{"compound": "SnTi2Ba3O9", "space_group": "Cmm2, no. 35", "system": "neutral O_i center, 30-atom cell", "method": "HSE06", "calculated widest gap near the Fermi level [eV]": 4.035, "calculated gap between filled and empty levels [eV]": 4.035}
{"compound": "VAl2O5(001)", "space_group": "Cmcm, no. 63", "system": "14.3 Å film", "method": "N12", "density of states within about 0.2 eV of the Fermi level [states/eV per atom]": 0.199, "spin polarisation near the Fermi level [%]": 100, "largest spin moment on one atom [μB]": 1.037}
{"compound": "La2Ni2O5", "space_group": "C2/c", "system": "S substituting for O (4-fold site), 1 in 20", "method": "r2SCAN", "calculated widest gap near the Fermi level [eV]": 0.632, "calculated gap between filled and empty levels [eV]": 0.632}
{"compound": "GeTiSe3", "space_group": "R-3, no. 148", "system": "nanosheet, 2 layers", "method": "LDA", "ionization energy [eV]": 5.44}
{"compound": "CsCl-type RuTi", "system": "Mo_Ru center, 1 in 16", "method": "r2SCAN+SOC", "density of states within about 0.4 eV of the Fermi level [states/eV per atom]": 0.290}
{"compound": "Hf2N2O", "space_group": "P21/m, no. 11", "system": "As_N center (4-fold site), 1 in 16", "method": "r2SCAN", "remark": "doubtful: two programs disagree under PBEsol", "substitution energy [eV]": 3.25}
{"compound": "Ni2CuIn", "space_group": "I4/mmm", "system": "(100) surface, 5.8 Å film", "method": "MS1", "work function [eV]": 4.43}
{"compound": "Zn8Ag2Ir", "space_group": "Immm, no. 71", "method": "HSE06", "calculated band gap [eV]": 0.00}